| crystal | space group | theory | result | measured |
|---|---|---|---|---|
| Y2AlGe2 | Immm | r²SCAN | electrical resistivity at 300 K 27.9 μΩ-cm | - |
| Cs₂ZrF₆ | P3̄m1, #164 | r²SCAN | heat of formation -3.69 eV/atom | - |
| NaGeB₃ | Cm, #8 | r²SCAN | heat of formation -0.10 eV/atom | - |
| ordered Rb₀.₅K₀.₅FeO₂ | P2₁, #4 | r²SCAN | volume 16.1 A^3/atom | - |
| NdAgSe₂ | P4̄2₁m, #113 | r²SCAN+rVV10 | crystallographic density Dx 6.50 g cm⁻³; energy relative to competing phases 28 meV/atom | - |
| Li₂EuNb₂O₇ | I4/mmm, #139 | r²SCAN+U, with Eu²⁺ and U = 5 eV | position of the lowest unoccupied 4f level (r2SCAN+U) 12.6 eV; energy position of the topmost occupied 4f state from r²SCAN+U 1.8 eV | - |
| Fe₂O₃ | Pmn2₁, #31 | r²SCAN+U | net spin moment 0.00 μB/atom | Fe2O3 (γ, Fd-3m): saturation moment per atom = 0.46 μB (extrapolated to 0 K) |
| C₅H₂NBrCl₄ | P1, #1 | r²SCAN+D4 | crystallographic density Dx 2.07 g cm⁻³; energy relative to competing phases 223 meV/atom | - |
| Ca(OH)₂ | P3̄m1, #164 | an optimally tuned hybrid | calculated bandgap energy 8.20 eV | - |
| CuSeO₄ | P2₁/m, #11 | r²SCAN+rVV10 | crystallographic density Dx 4.81 g cm⁻³; energy relative to competing phases 10 meV/atom; energy of cohesion 3.76 eV/atom | - |
| La₃WN₅ | P6₃mc, #186 | r²SCAN | net spin moment 0.00 μB/atom | - |
| Rh₇Ga₃ | C2/m, #12 | PBE | volume 14.2 A^3/atom | - |